{"formula": "LaCoAl6", "sg": "P4/mmm", "xc": "GGA-PBEsol", "remark": "without LO-TO splitting", "maximum zone-center phonon frequency (no LO-TO splitting) [cm⁻¹]": 424}
{"formula": "C6H14P4O4Te2", "sg": "P-1", "case": "biaxially strained by +1.2% in the (001) plane", "xc": "PET-MAD-S 1.6+D3(BJ) (machine-learned potential)", "average in-plane stress (σ_xx + σ_yy)/2 (tensile > 0) [GPa]": 0.196}
{"formula": "Mn4RhPt", "sg": "F-43m", "xc": "GGA-PBEsol", "remark": "not the ground state", "volume [Å³/atom]": 11.8}
{"formula": "AgAlZr2O6", "sg": "Pmm2", "xc": "GGA-PBEsol", "m_e* [mₑ]": 0.49}
{"formula": "Cr2N", "sg": "I41/amd", "xc": "r²SCAN+rVV10", "E_form [eV atom⁻¹]": -0.24, "observed": "Cr2N (P-31m): formation enthalpy -30.8 kcal/mol (298.15 K, combustion calorimetry)"}
{"formula": "La2TaNbO8", "sg": "C2", "case": "+1.6% (100) biaxial strain, out-of-plane dimension fixed", "xc": "SevenNet-l3i5 (machine-learned potential)", "E_strain [meV atom⁻¹]": 5.013, "average in-plane stress (σ_xx + σ_yy)/2 (tensile > 0) [GPa]": 3.320}
{"formula": "Ta4RhFe3", "sg": "P4/mmm", "xc": "r²SCAN+rVV10", "volume [Å³/atom]": 14.7}
{"formula": "CrAu2Ni", "sg": "I-4m2", "case": "uniaxial [110] strain of -3.6%, laterally clamped", "xc": "GGA-PBEsol", "mean nearest-neighbor separation [Å]": 2.607, "shortest Au nearest-neighbour distance [Å]": 2.607, "distance from Au to its farthest first-shell neighbor [Å]": 2.725}
{"formula": "MnIr5", "sg": "Cmmm", "xc": "PET-OMat-S (machine-learned potential)", "volume [Å³/atom]": 14.1}
{"formula": "Pd2Co3Ni2", "sg": "R3m", "xc": "SevenNet-0 (machine-learned potential)", "volume [Å³/atom]": 12.5}
{"formula": "NiPt3Si8", "sg": "Pm-3m", "case": "+2.4% biaxial strain in the (110) plane", "xc": "r²SCAN", "remark": "doubtful", "E_strain [meV atom⁻¹]": 8.379}
{"formula": "CsCl-type TiRu", "case": "uniaxial [111] strain of -1.5%, laterally clamped", "xc": "PBEsol+DMFT", "largest screened d-shell local moment in the paramagnetic phase [μ_B]": 0.067, "max. instantaneous d moment [μ_B]": 1.557, "ratio of the quasiparticle effective mass to the band mass": 1.115}
{"formula": "Cu2GeS3", "sg": "Cm", "case": "Cm order", "xc": "MS0", "DOS within ~0.4 eV of E_F [states/eV per atom]": 0.326}
{"formula": "Ag2InCl5", "sg": "Cmcm", "xc": "r²SCAN", "m_e* [mₑ]": 0.44}
{"formula": "Sn3GeTe4", "sg": "P2/c", "xc": "PET-OMat-S (machine-learned potential)", "E_form [eV atom⁻¹]": -0.24}
{"formula": "C4H5N3O2", "sg": "P1", "xc": "r²SCAN+rVV10", "m_e* [mₑ]": 2.47}
{"formula": "Ba4Au2BiP", "sg": "Pmmm", "case": "under +2.25% shear between [001] and [010]", "xc": "HSE", "theoretical VBM–CBM gap [eV]": 0.39}
{"formula": "Mo2RhPt", "sg": "Cmmm", "xc": "TM", "volume [Å³/atom]": 14.8}
{"formula": "NaRhF6", "sg": "R-3", "xc": "GGA-PBEsol", "E_form [eV atom⁻¹]": -1.80}
{"formula": "Rh3Co13", "sg": "Cmm2", "case": "biaxially strained by +1% in the (010) plane", "xc": "GGA-PBEsol", "DOS within ~0.4 eV of E_F [states/eV per atom]": 1.146, "spin polarization near the Fermi level [%]": -25.37, "maximum local spin moment [μ_B]": 1.676, "average in-plane stress (σ_xx + σ_yy)/2 (tensile > 0) [GPa]": 4.685}
{"formula": "TiBiO3", "sg": "Pm-3m", "xc": "GGA-PBEsol", "E_form [eV atom⁻¹]": -2.10}
{"formula": "Ru2B3", "sg": "P63/mmc", "case": "under 15 GPa pressure", "xc": "r²SCAN+rVV10", "DOS within ~0.2 eV of E_F [states/eV per atom]": 0.177}
{"formula": "Th3P4-type La3Te4", "case": "+2% strain applied along the [110] axis", "xc": "MACE-MPA-0 (machine-learned potential)", "E_strain [meV atom⁻¹]": 1.649, "uniaxial stress (+ tensile, − compressive) [GPa]": 0.768}
{"formula": "Rb2LiNF6", "sg": "Fm-3m", "xc": "GGA-PBEsol", "m_e* [mₑ]": 1.81}